Compound & Space group & Case & Theory & Remark & Result \\
\hline
bilayer of H-MoSTe (S-Mo-Te from the bottom) on H-MoSTe (Te-Mo-S from the bottom) sliding from AbA BcB to AbA CaC stacking & - & sites lettered from the bottom, anions in capitals & optB86b-vdW & not checked against measurements; sensitive to the choice of valence shells & formation energy of a shear domain wall within the FK model 0.937 eV/nm; Frenkel-Kontorova tensile soliton energy 1.493 eV/nm; tensile domain-wall width w from the Frenkel-Kontorova (FK) model 5.81 nm \\
orthorhombic germanium(II) selenide & - & substitutional cadmium impurity at the germanium site & DD-RSH-CAM & a charge may not be stable & (0/-) level relative to the valence band maximum 1.14 eV; (0/-) level's depth below the conduction band minimum 0.17 eV; (-/2-) level relative to the valence band maximum 1.23 eV; (-/2-) level's depth below the conduction band minimum 0.07 eV \\
beta-trisilicon tetranitride & #176 & substitutional osmium impurity at the silicon site, charge +2, spin 1, about Cs symmetry, nucleus: N with 2 Si at 1.76 to 1.79 Å and 1 Os at 1.86 Å, 1.86 Å from the atom with the most spin, mean of 2 alike & DD-PBE0 on HSE06 geometries & the ground state is unsure; the sign means little, as η is near 1 & ¹⁴N nuclear quadrupole coupling constant -1.73 MHz \\
reaction 1/2 AlH3(N(CH3)3)(g) + 1/2 [Cu(Me-amd)]2(g) → Cu(s) + 1/2 AlH2(Me-amd)(g) + 1/2 HMe-amd(g) + 1/2 N(CH3)3(g) & - & HMe-amd: N,N'-dimethylacetamidine, Me-amd: N,N'-dimethylacetamidinate & rev-vdW-DF2 & this method missed its lab check, putting depositions too far uphill & electronic reaction energy ΔEr -0.90 eV; ΔrG at 200 °C, pi = 1 bar for every gas -1.36 eV; ΔrG at 300 °C, pi = 1 bar for every gas -1.46 eV; ΔrG at 400 °C, pi = 1 bar for every gas -1.56 eV \\
the reactant complex of the gas-phase reaction MoH2Cp2 + Si(OCH3)(OSiH3)3 → MoH2(CH3O)Cp + Si(OSiH3)3(cyclo[CHCHCHCHCH]) & - & singlet; second reactant: a molecular model of a methoxy group; surface modeled: silica & r2SCAN-D4//ωB97X-D3(BJ) & not checked against measurements & H(298 K) − ΣH(free reactants, 298 K) -26.0 kJ/mol \\
amorphous In-Ga-Zn-O (In:Ga:Zn = 1:3:6) & - & O atom (of those within 4 Å) whose 1s level changes most at an O vacancy (charge 0) & r2SCAN ΔSCF & not checked against measurements; a learned potential made the glass; some sites may ionize in a larger cell; some sites include a lasting rearrangement of the glass & average O 1s chemical shift from the mean oxygen binding energy in the defect-free film (33 sites) -0.02 eV; O 1s core-level binding energy shift relative to the O average in the defect-free film (minimum over 33 sites) -0.74 eV; highest O 1s core-level shift among 33 sites, relative to the mean O 1s binding energy of the defect-free film 1.26 eV; O 1s XPS BE shift variability between sites (1 SD, n = 33) 0.40 eV; O 1s core-level shift (CLS) from the mean O 1s binding energy of the defect-free film, averaged over the 3 sites with 1 Ga and 2 Zn nearest neighbours -0.01 eV \\
titanium monosilicide & #62 & substitutional vanadium impurity at the titanium site, rich limits set by the pure elements or spontaneous vacancies, ignoring other compounds & PBEsol on r2SCAN geometries & not checked against measurements & V impurity formation energy in the Ti-rich limit, referenced to bulk V 0.85 eV; V impurity formation energy in the Si-rich limit, referenced to bulk V -0.86 eV \\
amorphous Ga-Zn-O with Ga:Zn = 5:1 & - & O atom (bonded to 3 Ga at 1.84 to 1.97 Å), defect-free, quenched sample 6 & DFT (r2SCAN) & such values missed their lab check; a learned potential made the glass & ¹⁷O NMR quadrupolar coupling parameter C_Q 6.35 MHz; asymmetry parameter of the nuclear quadrupole interaction 0.17 \\
the gas-phase protolysis MoHCp(CO)3 + N2H4 → MoH(NH2NH)(CO)3 + CpH & - & - & transition-state theory with Eckart tunneling on ωB97M-V//ωB97X-D3(BJ) & this method missed its lab check on rates & log10 k at 100 °C (high-pressure limit, k in cm³ molecule⁻¹ s⁻¹) -35.6; log10 k at 200 °C (high-pressure limit, k in cm³ molecule⁻¹ s⁻¹) -31.2; log10 k at 300 °C (high-pressure limit, k in cm³ molecule⁻¹ s⁻¹) -28.3; log10 k at 400 °C (high-pressure limit, k in cm³ molecule⁻¹ s⁻¹) -26.3 \\
antipolar Pbca-ZrO2 with 12.5% of the host cations replaced by thulium and 3.12% of the oxygen sites left vacant to compensate & - & stress-free, one quasi-random Zr28Tm4O62 cell & HSE06 on r2SCAN+rVV10 geometries & not checked against measurements; 4f levels left out & theoretical band-gap energy (counting any defect levels) 5.31 eV \\
SiH3CH3(ads) → SiH2CH3(ads) + H(ads) on Si-terminated PtSi(011), axes b < a < c, at an Si precoverage of 15.8 nm⁻² & - & 1.58 nm² cell & harmonic transition-state theory on optB88-vdW//rev-vdW-DF2 & the same calculation in rev-vdW-DF2 missed its lab check on clean surfaces' barriers; the surface itself rearranges; the search may have missed a lower arrangement of the layer & log10 k_fwd (s⁻¹) at 200 °C 3.8; log10 k_fwd (s⁻¹) at 300 °C 5.2; log10 k_fwd (s⁻¹) at 400 °C 6.2; common logarithm of the reaction probability per molecule striking the surface from the gas at 300 °C -6.2 \\
ordered Hf0.5Zr0.5O2 & #7 & substitutional nitrogen impurity at the oxygen site complexed with a substitutional nitrogen impurity at the oxygen site, polar orthorhombic phase, Hf and Zr in alternate (001) planes, charge +3, spin 1/2, on the O site with 2 Hf and 1 Zr at a mean 2.11 Å and the O site with 2 Hf and 2 Zr at a mean 2.19 Å, about C1 symmetry, nucleus: Zr with 5 O at 1.97 to 2.20 Å and 2 N at 2.26 to 2.42 Å, 2.42 Å from the atom with the most spin & PBEsol on HSE06 geometries & - & quadrupolar coupling constant of ⁹¹Zr -56.5 MHz; Voronoi spin population of the atom 0.071 electrons \\
the reaction cyclo[C(CH3)CH2CH2CHCH]* → MeCpH* + H* on Al-terminated D023-ZrAl3(110) & - & MeCpH: 1-methylcyclopentadiene & harmonic transition-state theory on rev-vdW-DF2 & this method missed its lab check on barriers & log10 k_fwd (s⁻¹) at 200 °C 2.4; log10 k_fwd (s⁻¹) at 300 °C 4.3; log10 k_fwd (s⁻¹) at 400 °C 5.7; log10 of the reverse reaction rate per site in s⁻¹ at unit coverages and 300 °C 6.1 \\
Ge substituting for Al at the (211) twin boundary in θ-CuAl2 & - & substituting on the most open Al site, one solute atom per 0.74 nm² & DFT (r2SCAN) & not checked against measurements & solute segregation energy, referenced to a substitutional site in bulk CuAl2 (negative values favour segregation) 0.03 eV \\
substitutional point defect Co_B in an unsupported h-BN monolayer & - & - & rev-vdW-DF2 & the conduction band edge is a weakly bound state; such values missed their lab check & (+/0) level's depth below the conduction band minimum 4.77 eV; (0/-) level's depth below the conduction band minimum 0.89 eV \\
first intermediate in the aqueous cleavage of the Zr-O bond of Zr(OH)3-OZr(OH)3 (a cluster model of ZrO2) by acetic acid & - & 3 further explicit waters, etchant at 1 mol/L, a path on which the metal first binds the new group; at this point: with the bond whole and a new group other than water on the metal & ωB97M-V/SMD//B3LYP-D4 & - & WBI of the Zr–O bond to the leaving group 0.45; net atomic charge of the zirconium centre from intrinsic atomic orbitals 1.74 e; intrinsic atomic orbital (IAO) charge of the departing oxygen -0.82 e \\